Simulation summary

compound, symmetry, method, remark, result
Mn5Fe4Ge2Se5, No. 139, r2SCAN meta-GGA, -, volume 17.8 Å3/atom
In3BrCl3(111) surface, No. 221, r2SCAN+rVV10, perhaps lowered by a distortion, surface energy 0.05 J/m²